Calculated properties

tetragonal Au$_{2}$SrO$_{4}$ in I4$_{1}$/a, No. 88, neutral strontium vacancy, 28-site supercell
functional: PBEsol
net spin moment of the cell: 2 μB
largest spin moment on one atom: 0.133 μB

wurtzite boron arsenide in P6$_{3}$mc, No. 186, neutral boron vacancy, 36-site supercell
functional: LDA
remark: doubtful
net spin moment of the cell: 0.002 μB
largest spin moment on one atom: 0.000 μB

cubic TiSiO$_{4}$ (titanium orthosilicate) in F$\bar{4}$3m, No. 216, aluminum replacing titanium, 1/4 substitution
functional: PBE
remark: doubtful
net spin moment of the cell: 0.184 μB
largest spin moment on one atom: 0.015 μB

Y3AlN4 in P-43m, neutral N vacancy, 32-atom cell
functional: mBJ
net spin moment of the cell: 0.994 μB
largest spin moment on one atom: 0.053 μB

orthorhombic SnGeO$_{4}$ in Cmmm, No. 65, neutral germanium vacancy, 24-site supercell
functional: AM05
net spin moment of the cell: 3.948 μB
largest spin moment on one atom: 0.570 μB

Ba2NaAgCu2O4 in P-1, Pb substituting for Cu (6-fold site), 1 in 6
functional: PBE
net spin moment of the cell: 1 μB
largest spin moment on one atom: 0.067 μB

orthorhombic Zn$_{2}$CdMgS$_{4}$ in Amm2, No. 38, bismuth replacing magnesium, 1/4 substitution
functional: LDA
net spin moment of the cell: 0.915 μB
largest spin moment on one atom: 0.455 μB

rhombohedral Al$_{3}$ScO$_{6}$ in R3, No. 146, zirconium replacing scandium, 1/4 substitution
functional: PBE+D2
net spin moment of the cell: 1 μB
largest spin moment on one atom: 0.279 μB

InGa3AlP5 in R3m, neutral P vacancy (site 3 of 5), 40-atom cell
functional: r²SCAN
remark: doubtful
net spin moment of the cell: 1 μB

trigonal AlGa$_{3}$In$_{2}$N$_{6}$ in P3m1, No. 156, neutral indium vacancy (site 1 of 2), 36-site supercell
functional: PBE
net spin moment of the cell: 3 μB
largest spin moment on one atom: 0.541 μB

monoclinic Sc$_{2}$YN$_{3}$ in P2/m, No. 10, neutral yttrium vacancy, 24-site supercell
functional: PW91
remark: doubtful: the moment doesn't fit the electron count, so bands are partly filled on this k-mesh
net spin moment of the cell: 1.579 μB
largest spin moment on one atom: 0.362 μB

fluorite calcium fluoride, sulfur replacing fluorine, 1/16 substitution
functional: r²SCAN
net spin moment of the cell: 1 μB
largest spin moment on one atom: 0.511 μB

HfSiO4 in F-43m, In substituting for Si, 1 in 4
functional: LDA
net spin moment of the cell: 0.998 μB
largest spin moment on one atom: 0.100 μB

β-silicon nitride in P6$_{3}$/m, No. 176, neutral nitrogen vacancy (site 2 of 2), 28-site supercell
functional: PBE+D3
net spin moment of the cell: 1 μB
largest spin moment on one atom: 0.268 μB

rhombohedral tricalcium silicate in R3m, No. 160, nitrogen replacing oxygen (site 1 of 9), 1/15 substitution
functional: r²SCAN
net spin moment of the cell: 1 μB
largest spin moment on one atom: 0.480 μB

GeSiO4 in C2, Bi substituting for Ge, 1 in 6
functional: r²SCAN
net spin moment of the cell: 1 μB
largest spin moment on one atom: 0.251 μB

cubic SnSi$_{3}$C$_{4}$ in P$\bar{4}$3m, No. 215, neutral native tin interstitial, 32-site supercell
functional: SCAN
remark: doubtful: the moment doesn't fit the electron count, so bands are partly filled on this k-mesh
net spin moment of the cell: 0.505 μB
largest spin moment on one atom: 0.039 μB

trigonal SiGe$_{11}$ in P3m1, No. 156, indium replacing silicon, 1/4 substitution
functional: PBE
remark: doubtful: the moment doesn't fit the electron count, so bands are partly filled on this k-mesh
net spin moment of the cell: 0.553 μB
largest spin moment on one atom: 0.029 μB

α-PbO2-type zinc fluoride, neutral zinc vacancy, 24-site supercell
functional: LDA
net spin moment of the cell: 1.908 μB
largest spin moment on one atom: 0.115 μB

hexagonal Ru$_{2}$Ba$_{3}$LiO$_{9}$ in P6$_{3}$/mmc, No. 194, platinum replacing ruthenium, 1/4 substitution
functional: r²SCAN
remark: not the ground state
net spin moment of the cell: 6 μB
largest spin moment on one atom: 1.186 μB

cubic antiperovskite Ba$_{3}$NBi, carbon replacing nitrogen, 25% C doping
functional: r²SCAN
remark: doubtful: the moment doesn't fit the electron count, so bands are partly filled on this k-mesh
net spin moment of the cell: 1.125 μB
largest spin moment on one atom: 0.369 μB

trigonal GaIn$_{3}$Se$_{3}$S in P3m1, No. 156, tin replacing indium (next to 1 In and 3 S), -2% biaxial strain in the (0001) plane (indexed on the ordered cell), 8.33% Sn doping
functional: LDA
remark: doubtful
net spin moment of the cell: 0.193 μB
largest spin moment on one atom: 0.021 μB

monoclinic As$_{2}$Sb$_{2}$SeTe$_{5}$ in Cm, No. 8, phosphorus replacing tellurium (site 3 of 5), 1/15 substitution
functional: LDA
remark: doubtful
net spin moment of the cell: 0.000 μB
largest spin moment on one atom: 0.000 μB

rhombohedral Al$_{3}$TiO$_{6}$ in R3, No. 146, neutral aluminum vacancy (site 1 of 3), 40-site supercell
functional: HSE06
net spin moment of the cell: 1 μB
largest spin moment on one atom: 0.220 μB

monoclinic ZrTiO$_{4}$ (zirconium titanate) in C2/m, No. 12, vanadium replacing titanium, 1/6 substitution
functional: PBE
net spin moment of the cell: 1 μB
largest spin moment on one atom: 1.036 μB

monoclinic GeSiN$_{2}$O in Cm, No. 8, gallium replacing silicon, 16.7% Ga doping
functional: PBE
remark: doubtful
net spin moment of the cell: 0.999 μB
largest spin moment on one atom: 0.161 μB

trigonal Ga$_{2}$InN$_{3}$ in P3m1, No. 156, neutral indium vacancy (site 2 of 2), 36-site supercell
functional: PBE0
net spin moment of the cell: 3 μB
largest spin moment on one atom: 0.542 μB

tetragonal LiKSe in P4/nmm, No. 129, zinc replacing lithium, 1/16 substitution
functional: PBEsol
remark: doubtful: the moment doesn't fit the electron count, so bands are partly filled on this k-mesh
net spin moment of the cell: 0.750 μB
largest spin moment on one atom: 0.142 μB

orthorhombic MnCl$_{2}$ (manganese(II) chloride) in Ccce, No. 68, neutral manganese vacancy, 24-site supercell
functional: PBE+D3(BJ)
net spin moment of the cell: 3 μB
largest spin moment on one atom: 4.189 μB

LiNO3 in R-3c, neutral N self-interstitial (N_i), 30-atom cell
functional: PBE
net spin moment of the cell: 1 μB
largest spin moment on one atom: 0.182 μB

tetragonal SnHfSr$_{2}$O$_{6}$ in I4/m, No. 87, neutral strontium vacancy, 30-site supercell
functional: LDA
net spin moment of the cell: 1.925 μB
largest spin moment on one atom: 0.183 μB

monoclinic Cd$_{3}$SSe$_{2}$ in Cm, No. 8, neutral cadmium vacancy (site 1 of 6), 36-site supercell
functional: r2SCAN+D3(BJ)
remark: doubtful: the moment doesn't fit the electron count, so bands are partly filled on this k-mesh
net spin moment of the cell: 1.183 μB
largest spin moment on one atom: 0.182 μB